First-principles data

1. Hf2VS3Te3 (space group Cm): rev-vdW-DF2 (remark: doubtful) mean spacing of the layers 6.333 Å